Computed values

At the evGW0@PBEsol level, ordered MgSe$_{0.5}$Te$_{0.5}$ (space group I-42d, no. 122) (ε$_{biax}$ = +0.75% in the (100) plane) shows a calculated band gap of 3.61 eV.
According to mBEEF, CaSnTe$_2$ (space group R-3m, no. 166) has a hole mass (harmonic mean over directions) of 0.272 m_e.